Q: What does r2SCAN+rVV10 give for a monoclinic AsBe2Ge2P3(101) slab [C2, monoclinic]?
A: The surface energy σ is 1.3 J m-2.

Task: estimate the DFT-HSE06 result for monoclinic AsS2 [C2, monoclinic].
Answer: calculated smallest direct band-gap energy Eg,dir 2.83 eV and bandgap calculated with spin–orbit coupling (SOC) 2.47 eV

Q: What does the study of a defect (r2SCAN+rVV10, against HSE06's band edges) give for Co at the Ga position in monoclinic AgGaSTe [Cc, monoclinic]?
A: The defect formation energy (DFE) with EF at the center of the band gap, under defect-favoring growth conditions is 0.50 eV.

Q: What does r2SCAN+rVV10 give for raspite-type lead(II) tungstate?
A: The particle elongation (Gibbs–Wulff construction) is 1.26, the flatness of the equilibrium crystal habit is 1.3, the relative area of the most exposed facet family in the Wulff construction is 36 %, the weighted surface energy of the Wulff shape is 0.47 J m-2, the E_f of a 5 nm nanoparticle is -2.045 eV atom⁻¹ and the sphericity of the Wulff shape is 0.86.

Task: estimate the DFT-r2SCAN result for a tetragonal AgCuHgSe4Sn(101) slab [I-4, tetragonal].
Answer: surface energy σ 0.3 J m-2

Task: estimate the DFT-PBEsol result for hexagonal HfSc [P-6m2, hexagonal].
Answer: shear modulus μ 50 GPa and Young modulus 126 GPa

Task: estimate the DFT-r2SCAN result for a cubic Ag3Ge2P6Sn3(110) slab [I-43m, cubic] (remark: perhaps lowered by a distortion).
Answer: surface energy σ 0.8 J m-2

Task: estimate the DFT-r2SCAN result for orthorhombic chromium monoboride.
Answer: total magnetic moment per atom 0.0 μB/atom

Q: What does r2SCAN+rVV10 give for orthorhombic AsNbNi [Pnma, orthorhombic]?
A: The heat of formation is -0.6 eV atom⁻¹.

Q: What does DFT-r2SCAN give for hexagonal CrGeHf [P-62m, hexagonal]?
A: The ρ is 10.24 g/cm3, the signed distance to the hull of all other phases (positive above) is 40 meV per atom, the atomization energy per atom is 5.06 eV atom⁻¹ and the density of states at the Fermi energy is 0.45 per eV per atom.

Task: estimate the DFT-r2SCAN result for NiMn2N2 [I4/mmm].
Answer: heat of formation -0.5 eV atom⁻¹

Task: estimate the r2SCAN+rVV10 result for a hexagonal Bi3OSe3(11-22) slab [P6_3/m, hexagonal].
Answer: surface energy σ 0.4 J m-2